DFT-PBEsol predicts that S grain-boundary diffusion in fcc Ir along the Σ5 (310)[001] symmetric tilt boundary (remark: the same calculation in r2SCAN missed its lab check) has an energy change on segregation from the lowest-energy site in bulk Ir (negative if energetically favourable) of -2.04 eV.